Computed values

Ge5Si9 (R3m, no. 160) | PET-MAD-S 1.6 (machine-learned potential) | isotropic shear modulus μ (Hill approximation): 50.27 GPa | Young's modulus (Voigt–Reuss–Hill average): 125.0 GPa | elastic tensor component C11: 156.1 GPa | elastic tensor component C12: 48.47 GPa | elastic tensor component C13: 39.21 GPa | elastic tensor component C33: 163.0 GPa